1. periclase (MgO), defect pair of a Sc substitutional on Mg and a Li substitutional on Mg (ScMg–LiMg), ground-state structure at each charge state q: DD-r2SCAN (remark: not checked against measurements) relaxation volume (charge 0) 3.3 Å³, slope of the formation energy with tensile biaxial strain in the (001) plane (charge 0, minimum over orientations) -55 meV/%, slope of the formation energy with tensile biaxial strain in the (001) plane (charge 0, maximum over orientations) -47 meV/%, slope of the formation energy with tensile strain under uniaxial stress along [110] (charge 0, minimum over orientations) -26 meV/%, slope of the formation energy with tensile strain under uniaxial stress along [110] (charge 0, maximum over orientations) -20 meV/%
2. tetragonal NbAs in I4$_1$md, No. 109, freestanding (001) thin film (t = 2.95 nm), non-symmetric slab, 20 layers of atoms, niobium-terminated upper face decorated with ordered oxygen adatoms (8.3 nm⁻²), at 300 K, current parallel to the more resistive <100> axis in the film plane: PBEsol on rescaled r2SCAN geometries (remark: not checked against measurements) ballistic conductance per width 6.64 G₀/nm, ballistic conductance per cross-sectional area 0.176 ×10¹⁵ S/m², ratio to the bulk's ballistic conductance per area 3.24, ratio to the bulk's conductivity (at the same constant relaxation time) 2.76, ratio to the clean film's ballistic conductance (along the same crystal direction) 0.747
3. hydroxylated monoclinic HfO2(-111), with 2.3 terminal OH and 2.3 bridging OH per nm², Cl atom (bonded to Ga, and to Hf of the surface; one of 2 alike) of intact adsorbed GaCl3, coverage 0.76 per nm²: r2SCAN on r2SCAN+rVV10 geometries Bader charge of Cl (ground state) -0.59 e, Bader charge of Cl (with the core hole, counting its charge) 0.08 e, adsorbate's gain of Bader electrons with the core hole (which overstates the charge transfer) 0.18, range of the initial-state Cl 2p3/2 shifts over the like atoms (highest less lowest) 0.19 eV
4. gas-phase dissociative electron attachment e⁻ + TiCl3(hmds) → TiCl2(hmds) + Cl⁻, hmds: bis(trimethylsilyl)amido: PBE0-D3(BJ)//ωB97X-D3(BJ) (remark: not checked against measurements) thermochemical threshold energy at 0 K 0.38 eV
5. the gas-phase abstraction Nb(N(CH3)2)5 + CH3 → Nb(CH3NCH2)(N(CH3)2)4 + CH4: transition-state theory with Eckart tunneling on PBE0-D3(BJ)//ωB97X-D3(BJ) (remark: not checked against measurements) log10 of the rate constant in cm³ molecule⁻¹ s⁻¹ (100 °C, high-pressure limit) -14.8, log10 of the rate constant in cm³ molecule⁻¹ s⁻¹ (200 °C, high-pressure limit) -14.5, log10 of the rate constant in cm³ molecule⁻¹ s⁻¹ (300 °C, high-pressure limit) -14.2, log10 of the rate constant in cm³ molecule⁻¹ s⁻¹ (400 °C, high-pressure limit) -14.0
6. the reaction SiH2Cl2* → SiH2Cl* + Cl* on Co/Si-terminated CoSi(100) precovered with 3.2 Me-amd per nm², 1.56 nm² cell, Me-amd: N,N'-dimethylacetamidinate: r2SCAN+rVV10//rev-vdW-DF2 (remark: the same calculation in rev-vdW-DF2 missed its lab check on clean surfaces' barriers; the layer has a lower arrangement that the search missed; the slab's lower magnetic state isn't used; it binds differently on the clean surface; the clean surface's cell may differ in width) energy of the transition state less that on the clean surface, both relative to the gas 1.15 eV
7. wurtzite Zn$_{0.67}$Mg$_{0.33}$O doped with Sc (8.33% of cation sites), charge-compensated by cation vacancies (4.17% of cation sites), 0 GPa, Zn$_{26}$Mg$_{16}$Sc$_4$O$_{48}$ quasirandom supercell, single configuration: LDA (remark: not checked against measurements) lattice constant a 3.265 Å, lattice constant c 4.935 Å
8. (OH + H)/Ge(100)-(2×1) (one pair per dimer, all OH on one side of the row), surface O atom (bonded to H, and to B of the adsorbate; donating an H bond to O; 0.5 Å above the adsorbate-free surface's top heavy atom) beside reacted BCl3 (split into BCl2HO (with OH from the slab, with no bond to the surface) and Cl (on Ge)), adsorbed at an areal density of 0.78/nm²: r2SCAN ΔSCF on r2SCAN+rVV10 geometries (remark: its lab check passed, but had no case like this; other products may be lower) core-level O 1s binding energy (from the vacuum level of the adsorbate-free surface, calibrated to one measured line) 536.96 eV
9. cubic W in Im$\bar{3}$m, No. 229, Mo solute atom at the (110) surface, Mo embedded in the topmost layer at the base of the step, replacing one W, Mo–Mo spacing 8.2 Å along the step, steps running along [1$\bar{1}$1] between 11.6 Å terraces on non-reconstructed vicinal (5 4 $\bar{1}$): GGA-PBEsol magnetic moment of Mo 0.0 μB
10. clean (100) facet of TiN, ordered monolayer of the carboxylic acid C7H5F9O2 (R-COOH → RCOO* + ½ H2, R = 1H,1H,2H,2H-perfluorohexyl): rev-vdW-DF2 (remark: this kind of calculation missed its lab check) packing density with the lowest energy per molecule (out of 2.8, 3.2 and 3.74) 3.20 molecules/nm²
11. rutile TiO$_2$ in P4$_2$/mnm, No. 136, Pd substitutional on Ti (PdTi), charge -1, spin 1/2, about D2h symmetry, nucleus: Ti with 6 O at 1.88 to 2.01 Å, 2.91 Å from the atom with the most spin, mean of 2 alike: r2SCAN on HSE06 geometries (remark: hardly checked against measurements for such a metal; in a test radical the isotropic part was over 25% off the all-electron value) isotropic ⁴⁷Ti hyperfine coupling a 0.55 MHz, axial ⁴⁷Ti hyperfine coupling b (A∥ = a + 2b) 0.37 MHz
12. α-cristobalite SiO2(101) with 4.9 single silanols per nm², reaction O-SiH(NMe2)2* + H2O → O-Si(NMe2)2(OH)* + H2 (co-reactant's ligand exchange; following O-H* + SiH(NMe2)3 → O-SiH(NMe2)2* + HNMe2; the grafted Si is bonded to one O of the surface), 1.63 nm² cell: HSE06-D3(BJ)//r2SCAN+rVV10 with a CCSD(T) cluster correction (remark: r2SCAN+rVV10 missed its lab check on barriers; a higher saddle may lie on the way) activation barrier (from the adsorbed state) 2.02 eV, transition-state energy (relative to the separated reactants) 1.34 eV, reverse barrier (from the adsorbed products) 1.98 eV
13. Si$_{0.5}$Ge$_{0.5}$(100) with Si–OH and Ge–H on every dimer, alternating between the two sides of the row, etch step (*Ge)2(*GeH)Si(OH) + HF(g) → (*Ge)2SiF(OH) + *GeH2 (HF breaking the Si-Ge dimer bond), at the Si atom initially bonded to one O (1.66 Å) and three Ge (2.39, 2.39, 2.46 Å), 2.46 Å bond cleaved, 1.22 nm² surface cell: HSE06-D3(BJ)//r2SCAN+rVV10 (remark: r2SCAN+rVV10 missed its lab check on barriers; one random arrangement of the alloy) activation barrier (from the adsorbed state) 1.72 eV, transition-state energy (relative to the separated reactants) 1.13 eV, reverse barrier 2.40 eV
14. bilayer of GaSe-type GaInS2 (S-Ga-In-S from the bottom) on SnSe2 sliding from AbC AbbA to AbC BccB stacking, site order bottom to top, uppercase = anion, coherently strained layers: LDA (remark: not checked against measurements; the LDA lacks long-range dispersion) interlayer binding energy (in AbC AbbA stacking) 10.54 meV/Å²
15. interstitial H atom close to the interface between Al$_2$O$_3$ and 4H-SiC(0001), C-face (000$\bar{1}$) 4H-SiC/a-Al$_2$O$_3$ interface 2, 0.4 Å on the Al$_2$O$_3$ side, bonded to 1 C in the +1 state and to 1 C in the -1 state: HSE (remark: one site in one model; includes a wider rearrangement of the stack; the H stays a proton, with its electrons on the stack's own atoms; this method missed its lab check) effective correlation energy U (charge 0) -3.85 eV
16. a-InGaZnO (In:Ga:Zn = 3:2:1), Ga atom (bonded to 4 O; 2.65 Å from the defect) at an O vacancy holding one H (charge -1; as H on metal; the missing O was bonded to 1 In, 2 Ga and 1 Zn; nearest metals Ga at 1.8 Å, Ga at 2.2 Å, In at 2.5 Å, Ga at 3.0 Å and Zn at 3.2 Å): LAK on r2SCAN geometries (remark: such values missed their lab check; a learned potential made the glass; it may ionize in a larger cell; metals trap two of the electrons, and in HSE06 such forms are almost never as stable as charge +1; includes a lasting rearrangement of the glass) quadrupole coupling C_Q of ⁷¹Ga 8.5 MHz
17. the reaction 13 AlH(CH3)2(g) + [NiCl2]2(g) → Ni2Al3(s) + 6 Al(CH3)3(g) + 4 Al(CH3)2Cl(g) + 13/2 H2(g): ωB97M(2) with measured sublimation enthalpies and rev-vdW-DF2's formation energy of the solid (remark: the same calculation in ωB97M-V missed its lab check) reaction enthalpy at 298 K -14.09 eV
18. α-Al$_2$O$_3$, defect pair of a Ca substitutional on Al and a C substitutional on O (CaAl–CO), charge -1, spin 1, about C1 symmetry, nucleus: O with 4 Al at 1.85 to 2.01 Å, 2.63 Å from the atom with the most spin: r2SCAN on HSE06 geometries (remark: in a test radical the isotropic part was over 25% off the all-electron value) isotropic ¹⁷O hyperfine coupling a -13.6 MHz, axial ¹⁷O hyperfine coupling b (A∥ = a + 2b) -4.38 MHz
19. wurtzite GaN in P6$_3$mc, No. 186, defect pair of a Sn substitutional on Ga and a Fe substitutional on Ga (SnGa–FeGa), charge +1, spin 5/2, about Cs symmetry, nucleus: N with 3 Ga at 1.95 Å and 1 Fe at 1.96 Å, 1.96 Å from the atom with the most spin, mean of 2 alike: HSE isotropic ¹⁴N hyperfine coupling a 4.73 MHz, axial ¹⁴N hyperfine coupling b (A∥ = a + 2b) 0.98 MHz, quadrupole coupling eQVzz/h of ¹⁴N -0.76 MHz, field-gradient asymmetry η 0.15, net spin on the atom (in its Voronoi cell) 0.168 electrons, net s spin on the atom (in its PAW sphere) 0.009 electrons
20. bond scission in SiCl$_3$CH$_3$* to give CH$_3$* and SiCl$_3$* on NiSi(010) with a mixed Ni–Si termination (axis convention b < a < c): r2SCAN+rVV10//rev-vdW-DF2 (remark: not checked against measurements) reaction energy (each species adsorbed separately) -1.12 eV
21. amorphous Ga-Zn oxide (Ga:Zn = 2:1), O atom (bonded to 3 Ga; 3.81 Å from the defect) at an O vacancy (charge +2; the missing O was bonded to 2 Ga and 1 Zn; nearest metals Zn at 2.6 Å, Zn at 3.0 Å, Ga at 3.1 Å, Ga at 3.2 Å and Ga at 3.6 Å): HSE06 on r2SCAN geometries (remark: such values missed their lab check; a learned potential made the glass) quadrupole coupling C_Q of ¹⁷O 5.57 MHz
22. zinc-blende GaAs in F$\bar{4}$3m, No. 216, Au substitutional on Ga (AuGa), total magnetic moment 1 μB for q = -1 and 0 μB for q = -2: r²SCAN (remark: such energies were too low in their lab check) vertical emission energy if radiative (electron capture at charge -1) 0.24 eV, vertical photoionization energy (electron release from charge -2) 0.44 eV, vertical emission energy if radiative (hole capture at charge -2) 0.52 eV, vertical photoionization energy (hole release from charge -1) 0.72 eV
23. amorphous GaZnO_x (Ga/Zn = 1/1), O atom (of those within 4 Å) whose 1s level changes most at an O vacancy (charge 0): r2SCAN with a full core hole (remark: such values missed their lab check; a learned potential made the glass; some sites include a lasting rearrangement of the glass) scatter (1σ) of the shift of the centroid of the O K-edge absorption (over 32 sites) 0.20 eV, shift of the centroid of the O K-edge absorption (relative to the same atom without the defect, mean over the 10 sites where it's bonded to 2 Ga and 1 Zn) 0.03 eV, shift of the centroid of the O K-edge absorption (relative to the same atom without the defect, mean over the 6 sites where it's bonded to 2 Ga and 2 Zn) 0.07 eV, shift of the centroid of the O K-edge absorption (relative to the same atom without the defect, mean over the 4 sites where it's bonded to 3 Ga) 0.00 eV, shift of the centroid of the O K-edge absorption (relative to the same atom without the defect, mean over the 6 sites where it's bonded to 1 Ga and 2 Zn) 0.10 eV, shift of the centroid of the O K-edge absorption (relative to the same atom without the defect, mean over the 5 sites where it's bonded to 1 Ga and 3 Zn) -0.05 eV
24. corundum-type Ga$_2$O$_3$, Cr substitutional on Ga (CrGa), defect conc. 1E20/cm³, zero charge, 3 unpaired e⁻, directional avg.: r2SCAN + T-matrix and Boltzmann transport (remark: this method missed its lab check; leaves out scattering by the defect's spin or reorientation) lattice thermal conductivity at 300 K (free paths limited by boundaries to 20 nm) 5.85 W/(m K), lattice thermal conductivity at 300 K (free paths limited by boundaries to 100 nm) 9.10 W/(m K), lattice thermal conductivity at 300 K (free paths limited by boundaries to 1000 nm) 13.5 W/(m K)
25. monoclinic Al$_7$BN$_8$ in Cm, No. 8, Au substitutional on B (AuB), ordered alloy: r²SCAN Bader charge of the Au atom (defect charge +2) 0.81 e, Bader charge of the Au atom (defect charge -1) 0.35 e, Bader charge of the Au atom (defect charge -2) 0.06 e
26. HfZrO4 in Pc, La on Hf's site next to Ta on Hf's site, polar orthorhombic phase, Hf and Zr in alternate (001) planes, charge -1, spin 1/2, about C1 symmetry, nucleus: La with 8 O at 2.22 to 2.96 Å, part of the defect, 3.79 Å from the atom with the most spin: HSE (remark: hardly checked against measurements for such a metal; the isotropic part lacks core polarization) principal ¹³⁹La hyperfine value (smallest in size) -1.11 MHz, principal ¹³⁹La hyperfine value (middle in size) -3.56 MHz, principal ¹³⁹La hyperfine value (largest in size) -3.80 MHz
27. one adsorbed bismuth atom at a step with a triangular microfacet (B type) on the (0001) surface of ruthenium: r2SCAN+rVV10 (remark: this method missed its lab check on barriers; the program warned about an electronic state; the slab's magnetism may be an artefact) barrier for descending the step by exchange, from its upper edge 0.960 eV, Ehrlich-Schwoebel barrier by exchange (descent saddle less terrace saddle) 0.886 eV
28. 4H-SiC, defect pair of a C vacancy and a P substitutional on Si (VC–PSi), h site of Si, k site of C, net magnetization 0 μB in the +3 charge state and 1 μB in the +2 charge state, +2 charge state in a metastable structure: DD-r2SCAN (remark: the pair isn't bound at some charges; such barriers missed their lab check, and real ones can be far lower) Marcus capture barrier (electron capture at charge +3) 2.45 eV, classical capture barrier from the configuration-coordinate curves (hole capture at charge +2) 0.03 eV, Marcus capture barrier (hole capture at charge +2) 0.02 eV
29. amorphous In-Ga oxide (In:Ga = 1:5), O atom (bonded to 1 In and 2 Ga; 2.67 Å from the defect) at an O vacancy holding one H (charge +1; as H on metal; the missing O was bonded to 3 Ga; nearest metals Ga at 1.8 Å, Ga at 1.9 Å, Ga at 2.2 Å, Ga at 3.6 Å and Ga at 3.8 Å): r²SCAN (remark: not checked against measurements; a learned potential made the glass; without the cell's charged background, about 0.2 eV higher per unit of positive charge; with the core hole its sign may differ) initial-state O 1s binding-energy shift (relative to its element's mean in the defect-free film) -0.64 eV, initial-state O 1s binding-energy shift (relative to the same atom without the defect) -0.02 eV
30. AlF$_2$I adsorbed on the Al-terminated NiAl(100) surface: detailed balance with unit sticking on optB88-vdW//rev-vdW-DF2 (remark: the same calculation in rev-vdW-DF2 missed its lab check on binding energies) log10 of the desorption rate constant in s⁻¹ (200 °C) -13.8, log10 of the desorption rate constant in s⁻¹ (300 °C) -8.5, log10 of the desorption rate constant in s⁻¹ (400 °C) -4.7
31. gaseous PtCl2(PMe3), name: dichloro(trimethylphosphine)platinum: ωB97M-V//ωB97X-D3(BJ) Pt 5d share of the orbital emptied by vertical ionization 56 %, Cl 3p share of the orbital emptied by vertical ionization 43 %, root-mean-square radius of the orbital emptied by vertical ionization 1.9 Å
32. gaseous MnC12H17N3 in the saturated vapor over solid Mn2(C7H12N3)2(C5H5)2 (C7H12N3 has SMILES C1CN=C2[N-]CCCN2C1), molecular crystal in the P$\bar{1}$ structure, primitive cell of 1 formula unit: r2SCAN+rVV10//rev-vdW-DF2 (remark: the same calculation in rev-vdW-DF2 missed its lab check on differences between like compounds; melting and decomposition are ignored; the crystal's bond lengths may be wrong, to judge by measurements; a very soft mode may overstate the entropy and pressure) mole fraction (at the temperature where the vapor pressure is 1 Torr) 0.37